Calculated properties

Formula & Case & Method & Remark & Result \\
\hline
β-phase Si$_{3}$N$_{4}$ (0001) surface functionalized with NH$_{2}$ at 6.0 groups/nm² and NH at 6.0 groups/nm² & etch step (*N)HfF3 + H2O(g) → *NH + HfF3(OH)(g) (H2O breaking the last Hf-N back bond; once the site has reacted with 2 HF; Hf in place of the reacting Si atom; the site also has a dative bond to *NH2), simulation cell of 1.50 nm² & HSE06-D3(BJ)//r²SCAN+rVV10 & r2SCAN+rVV10 missed its lab check on barriers & forward barrier from the adsorbed state 0.62 eV; E$_{TS}$ (relative to separated reactants) 0.22 eV; transition-state energy relative to the adsorbed products 0.95 eV; overall activation energy (maximum energy rise from any state to any later state, desorption included) 1.86 eV \\
Si(111):H with one H per top Si & etch step (*Si)SiH2F → *SiH + SiHF(g) (SiHF leaving), surface area of 1.15 nm² per cell & ωB97M-V//r²SCAN+rVV10 with a CCSD(T) cluster correction & r2SCAN+rVV10 missed its lab check on barriers; the products lie above the transition state; the saddle covers only part of the step; the saddle may be that of another motion & forward activation energy 2.01 eV; overall energy barrier, desorption included (largest energy rise from any state to any later state) 2.32 eV \\
low-cristobalite SiO$_{2}$(101) carrying 4.9 Si-H moieties per nm² & reaction Si-H* + MoOCl4 → Si-Cl* + MoHOCl3, A = 1.63 nm² per cell & ωB97M-V//r²SCAN+rVV10 & r2SCAN+rVV10 missed its lab check on barriers & activation energy E$_{a}$ referenced to the adsorbed state 1.17 eV; apparent activation energy relative to the separated reactants 0.61 eV \\
clean (010) facet of NiSi (space group No. 62, Pnma setting, b shortest) & etch step HCl(g) → Cl (on 2 Ni) + H (on 1 Si) (HCl breaking its H-Cl bond), surface area of 1.13 nm² per cell & r²SCAN+rVV10 & not checked against measurements; the surface is metastable, as it has a lower form & activation energy E$_{a}$, referenced to the adsorbed state 0.00 eV; E$_{TS}$ relative to the separated reactants -0.41 eV; reverse barrier 1.17 eV; overall activation barrier (maximum energy increase from any state to a subsequent one) 0.00 eV \\
bare m-HfO$_{2}$(001) surface & etch step CF3I(g) → CF3 (on 1 O) + I (on 2 Hf) (CF3I breaking its C-I bond), surface area of 1.06 nm² per cell & rev-vdW-DF2//r²SCAN+rVV10 & not checked against measurements; the surface is metastable, as it has a lower form & activation energy E$_{a}$, referenced to the adsorbed state 1.58 eV; E$_{TS}$ relative to the separated reactants 0.99 eV; reverse barrier 3.56 eV; overall activation barrier (maximum energy increase from any state to a subsequent one) 1.58 eV \\
surface-chlorinated α-Al$_{2}$O$_{3}$(0001) with terminal Cl and bridging OH coverages of 5.1 and 5.1 nm⁻², respectively & etch step *AlCl + *O + HF(g) + HF(g) → *AlCl-F + *O-H + HF(g) (HF splitting its H-F bond over AlCl and O, with a second HF as the proton's relay), simulation cell of 1.37 nm² & rev-vdW-DF2//r²SCAN+rVV10 & not checked against measurements; a higher saddle may lie on the way; the saddle covers only a later part of the step & E$_{act}$ (measured from the beginning of the reaction pathway) 0.14 eV; E$_{TS}$ (relative to separated reactants) -0.73 eV; overall activation energy (maximum energy rise from any state to any later state, desorption included) 0.47 eV \\
H-terminated Si$_{0.5}$Ge$_{0.5}$(100)-(2×1) with one H per dimer atom & etch step (*Ge)SiH3 → *GeH + SiH2(g) (SiH2 leaving; once the site has reacted with 2 H2), on the Si atom starting with three Si–H bonds (1.48, 1.48, 1.49 Å) and one Si–Ge bond (2.39 Å), rupture of the 1.48 and 2.39 Å bonds, 1.22 nm² per cell & HSE06-D3(BJ)//r²SCAN+rVV10 with a CCSD(T) cluster correction & r2SCAN+rVV10 missed its lab check on barriers; a lower path may exist; may include the relief of strain in an etched pit; no saddle was found; one random arrangement of the alloy & activation energy barrier 2.80 eV \\
amorphous Si$_{44}$N$_{62}$H$_{26}$ (a model of SiN:H at 20 at.% H concentration) & reaction Si-N + NH3 → Si-NH2 + H-N of one molecule with one Si-N bond, at one 1.79 Å bond picked for a low transition state and for a low product, with the attacked Si bonded to 1 H and 3 N, and the leaving N to 1 H and 2 Si at angles of 109° and 136° to the bond & PBE0-D3(BJ) on r²SCAN+rVV10 geometries & barely checked against measurements; the glass is a bond-switching model; probably about 0.2 eV too low, to judge by coupled cluster on molecules & energy barrier relative to the most stable pre-reaction complex at the bond 0.64 eV \\
amorphous MoO3 with 4.1 OH per nm² (a model of molybdenum's native oxide) & reaction butanal → butanal* (bound by its C and its O), 1.46 nm² cell & r²SCAN+rVV10 & this method missed its lab check on barriers; a lower path may exist; one patch of a glass that a learned potential made & activation energy E$_{a}$ referenced to the adsorbed state 1.12 eV; apparent activation energy relative to the separated reactants 0.05 eV \\
clean molybdenum (110) surface & reaction MoCl5 → MoCl4* + Cl* at a full inhibitor layer of methanethiol (bound by MeSH → CH3S* + ½ H2; 7.8 per nm²), less one molecule per cell,, A = 1.54 nm² per cell & optB88-vdW//r²SCAN+rVV10 & not checked against measurements; from a constrained structure, not a true saddle; the adsorbed precursor is ionized, so this holds only at about one per cell; the inhibitors move aside, over an unknown barrier & activation energy E$_{a}$ referenced to the adsorbed state 1.22 eV \\
bare cubic TaN(100), distorted & etch step *NH + HCl(g) → Cl (on 1 Ta) + *NH-H (HCl splitting its H-Cl bond; once the site has reacted with 1 HCl), surface area of 1.54 nm² per cell & r²SCAN+rVV10 & not checked against measurements; a barrierless path may exist; the ideal slab's distortion is peculiar to this cell & activation energy E$_{a}$, referenced to the adsorbed state 0.26 eV; E$_{TS}$ relative to the separated reactants -0.10 eV; reverse barrier 2.36 eV; overall activation barrier (maximum energy increase from any state to a subsequent one) 0.26 eV \\
bare Ir(111) & reaction AlHMe2 → AlMe2* + H* (dissociative adsorption), 1.02 nm² cell & rev-vdW-DF2//r²SCAN+rVV10 & r2SCAN+rVV10 missed its lab check on barriers; a higher saddle may lie on the way; the saddle covers only a later part of the step; the saddle may be that of another motion & ΔE‡ (from the start of the path) 0.04 eV; TS energy vs. separated reactants -3.21 eV \\
bare Co(0001) & etch step CHF3(g) → CHF2 (on 2 Co) + F (on 3 Co) (CHF3 breaking its C-F bond), 0.84 nm² cell & rev-vdW-DF2//r²SCAN+rVV10 & not checked against measurements & activation energy E$_{a}$, referenced to the adsorbed state 1.40 eV; E$_{TS}$ relative to the separated reactants 1.25 eV; reverse barrier 1.60 eV; overall activation barrier (maximum energy increase from any state to a subsequent one) 1.40 eV \\
Zn$_{2}$SiO$_{4}$ (amorphous) & reaction Si-O + H2O → Si-OH + H-O of one molecule with one Si-O bond, 3-bond average, typical sites & r²SCAN on r²SCAN+rVV10 geometries & barely checked against measurements; a learned potential made the glass; probably about 0.2 eV too low, to judge by coupled cluster on molecules; the search is unsure in glasses with a metal; at some sites the attacked bond doesn't fully break; includes the molecule's move from another atom, where it may react more easily & energy barrier relative to the most stable pre-reaction complex at the bond 1.43 eV \\
2×2-reconstructed GaN(0001) with N adatoms and H termination outside the reaction site & reaction Cl* + H* → HCl(g) (recombinative desorption) at an adatom and the nearest rest atom (N-H and Ga-Cl), A = 1.05 nm² per surface cell & ωB97M-V//r²SCAN+rVV10 & r2SCAN+rVV10 missed its lab check on barriers; no saddle was found & activation energy barrier (E$_{a}$) 4.73 eV \\
otherwise bare Ge(001)-(2×1) & reaction In(CH3)2* → InCH3* + CH3* (decomposition of an adsorbed fragment; the group's CH3 moves to a surface Ge atom that is bonded to its site, and its In atom bonds to a surface Ge atom that is two bonds from its site) at neighbouring atoms of two dimers in one row (Ge-In(CH3)2 and Ge-CH3), A = 2.56 nm² per surface cell & RPBE//r²SCAN+rVV10 & r2SCAN+rVV10 missed its lab check on barriers; a lower path may exist; the surface rearranged as it relaxed & activation energy barrier (E$_{a}$) 0.76 eV; reverse barrier 1.50 eV \\
five-coordinate site of α-AlF$_{3}$(01-12) & ligand transfer F* + AlCl(CH3)2 → CH3* + AlFCl(CH3), which hands CH3 to a top Al atom (originally bonded to 5 F), surface area of 1.92 nm² per cell & rev-vdW-DF2//r²SCAN+rVV10 & r2SCAN+rVV10 missed its lab check on barriers; a higher saddle may lie on the way; the saddle may be that of another motion & activation energy E$_{a}$, referenced to the adsorbed state 0.75 eV; E$_{TS}$ relative to the separated reactants -1.14 eV; E$_{TS}$ − E$_{products}$(ads) 0.45 eV; overall energy barrier, desorption included (largest energy rise from any state to any later state) 2.69 eV \\
TiN(111), with a full layer of O in the places of the next N, and H on one O in three & reaction O-H* + HfCp2Me2 → O-Hf(C5H5)2Me* + CH4 (HfCp2Me2 = bis(cyclopentadienyl)dimethylhafnium), 0.93 nm² cell & RPBE//r²SCAN+rVV10 & r2SCAN+rVV10 missed its lab check on barriers; a higher saddle may lie on the way & activation energy E$_{a}$ referenced to the adsorbed state 0.81 eV; apparent activation energy relative to the separated reactants 1.08 eV \\
clean ruthenium (0001) surface & reaction C3H7O* → C3H6O + H* at a full inhibitor layer of isopropanol (bound by iPrOH → C3H7O* + ½ H2; 3.8 per nm²), A = 1.57 nm² per cell & rev-vdW-DF2//r²SCAN+rVV10 & r2SCAN+rVV10 missed its lab check on layers' densities and losses; a higher saddle may lie on the way & kinetic barrier 0.89 eV \\
otherwise H-covered 4H-SiC(11-20) & reaction SiF4(g) → SiF3* + F* (dissociative adsorption; SiF3 goes to the C atom and F to the Si atom) at two bonded surface atoms (bare Si and bare C), A = 1.07 nm² per surface cell & ωB97M-V//r²SCAN+rVV10 & r2SCAN+rVV10 missed its lab check on barriers & E$_{a}$ (relative to the adsorbed state) 0.10 eV; TS energy vs. separated reactants -0.31 eV; reverse barrier 2.61 eV; effective energy barrier (largest climb from any state to any later state on the path) 0.10 eV \\
Si(001) 2×1 surface, H-terminated away from the reaction site, with one Sb atom immediately beneath the site & reaction Cl* + H* → HCl(g) (recombinative desorption) at neighbouring atoms of two dimers in one row (Si-Cl and Si-H), A = 2.36 nm² per surface cell & RPBE//r²SCAN+rVV10 & r2SCAN+rVV10 missed its lab check on barriers & activation energy barrier (E$_{a}$) 1.88 eV; barrier for the back reaction of the adsorbed products 0.04 eV \\
hydroxylated wurtzite ZnO(0001) with 5.6 bridging OH/nm² & reaction O-H* + O-GaEt2* → (O)2GaEt* + C2H6 (later ligand exchange; following O-H* + GaEt3 → O-GaEt2* + C2H6; the grafted Ga is bonded to one O and one OH of the surface), A = 1.08 nm² per surface cell & rev-vdW-DF2//r²SCAN+rVV10 & r2SCAN+rVV10 missed its lab check on barriers; may be largely strain; the polar slab has an unscreened field & activation energy barrier (E$_{a}$) 1.25 eV; barrier for the back reaction of the adsorbed products 0.82 eV \\
amorphous TiO$_{2}$ with 4.1 OH/nm² & reaction O-H* + Mo(NMe2)4 → O-Mo(NMe2)3* + HNMe2 (Mo(NMe2)4 = tetrakis(dimethylamido)molybdenum), A = 1.46 nm² per cell & r²SCAN+rVV10 & this method missed its lab check on barriers; a lower path may exist; an electron probably moves on adsorption; one patch of a glass that a learned potential made & activation energy E$_{a}$ referenced to the adsorbed state 0.72 eV \\
β-ZrF4(100) & ligand transfer F* + Hhfac → hfac* + HF, which hands hfac to a top Zr atom (originally bonded to 6 F), 1.54 nm² cell & RPBE//r²SCAN+rVV10 & r2SCAN+rVV10 missed its lab check on barriers & activation energy E$_{a}$, referenced to the adsorbed state 0.62 eV; E$_{TS}$ relative to the separated reactants 1.03 eV; E$_{TS}$ − E$_{products}$(ads) 0.29 eV; overall energy barrier, desorption included (largest energy rise from any state to any later state) 1.03 eV \\
bare m-ZrO$_{2}$(-111) surface & etch step *ZrCl + *O + HCl(g) → *ZrCl-Cl + *O-H (HCl splitting its H-Cl bond; once the site has reacted with 1 HCl), surface area of 1.33 nm² per cell & rev-vdW-DF2//r²SCAN+rVV10 & not checked against measurements; a barrierless path may exist; a higher saddle may lie on the way; no saddle was found & ΔE‡ relative to the initial state 0.32 eV \\
a-Si$_{2}$N$_{2}$O with NH$_{2}$, OH and NH surface densities of 1.7, 3.4 and 3.4 nm⁻² & reaction NH2* + aniline → NHPh* + NH3, A = 1.18 nm² per cell & optB88-vdW//r²SCAN+rVV10 & r2SCAN+rVV10 missed its lab check on barriers; a lower path may exist; its edge-sharing tetrahedra may be unusually reactive; one patch of a glass that a learned potential made; the slab has a lower form & activation energy E$_{a}$ referenced to the adsorbed state 1.64 eV; apparent activation energy relative to the separated reactants 0.72 eV \\
phosphosilicate glass with one P to eight Si (modelled as Si32P4O74) & reaction P=O + HF → P(F)-OH of one molecule with one P=O bond, at the bond with the lowest transition state found & r²SCAN+rVV10 & barely checked against measurements; the glass is a bond-switching model; probably about 0.2 eV too low, to judge by coupled cluster on molecules & energy barrier relative to the most stable pre-reaction complex at the bond 0.63 eV \\
AlN(10-10) fully covered by NH$_{2}$ on the top Al sites and H on the top N sites, one per site & reaction N-AlMe2* + NH3 + NH3 → N-AlMe(NH2)* + CH4 + NH3 (co-reactant's ligand exchange; following N-H* + AlMe3 → N-AlMe2* + CH4; the grafted Al is bonded to one N and one NH2 of the surface), A = 0.93 nm² per surface cell & RPBE//r²SCAN+rVV10 & r2SCAN+rVV10 missed its lab check on barriers; a higher saddle may lie on the way & E$_{a}$ (relative to the adsorbed state) 1.49 eV; TS energy vs. separated reactants 1.49 eV; barrier for the back reaction of the adsorbed products 2.44 eV \\
Ga$_{2}$O$_{3}$ (amorphous) & reaction Ga-O + H2O → Ga-OH + H-O of one molecule with one Ga-O bond, one site picked for a low-lying product, d(Ga–O) = 1.79 Å, ∠Ga–O–Ga = 103°, attacked Ga bound to 4 O, leaving O to 2 Ga & PBE0-D3(BJ) on r²SCAN+rVV10 geometries & barely checked against measurements; a learned potential made the glass; other bonds change too; probably about 0.2 eV too low, to judge by coupled cluster on molecules; the search is unsure in glasses with a metal; includes the molecule's move from another atom, where it may react more easily; the attacked bond doesn't fully break & energy barrier relative to the most stable pre-reaction complex at the bond 0.69 eV \\
bare Pt(111) & reaction MoCl5 → MoCl5* (between the inhibitors) at a full inhibitor layer of trimethoxy(propyl)silane (bound by Si(nPr)(OMe)3 → SiC6H15O3* + ½ H2; 1.8 per nm²), 1.67 nm² cell & rev-vdW-DF2//r²SCAN+rVV10 & not checked against measurements; the adsorbed precursor is ionized, so this holds only at about one per cell; the inhibitors move aside, over an unknown barrier; the top may be a constrained point on the way into the layer & activation energy E$_{a}$ referenced to the adsorbed state 0.39 eV \\
TiSi$_{2}$O$_{6}$ (amorphous) & reaction Ti-O + H2O → Ti-OH + H-O of one molecule with one Ti-O bond, at a representative 1.8 Å Ti–O bond, with the attacked Ti coordinated by 5 O, and the leaving O by 1 Si and 1 Ti at 123° to that bond & r²SCAN on r²SCAN+rVV10 geometries & barely checked against measurements; a learned potential made the glass; other bonds change too; probably about 0.2 eV too low, to judge by coupled cluster on molecules; the search is unsure in glasses with a metal; includes the molecule's move from another atom, where it may react more easily; the attacked bond doesn't fully break; a higher saddle may lie on the way & energy barrier relative to the most stable pre-reaction complex at the bond 1.20 eV \\
H-covered 2×2 InP(001) surface & reaction Zn(CH3)2(g) + H* → ZnCH3* + CH4(g) (exchange with a surface group; the molecule's C atom bonds to the surface group's H atom, and the rest of the molecule stays on the surface) at a surface P atom, every dimer bearing a single H, lateral cell area of 1.39 nm² & ωB97M-V//r²SCAN+rVV10 & not checked against measurements & E$_{a}$ (relative to the adsorbed state) 1.43 eV; TS energy vs. separated reactants 0.82 eV; barrier for the back reaction of the adsorbed products 2.18 eV; overall activation energy, largest rise from any state to a later one, with desorption included 1.43 eV \\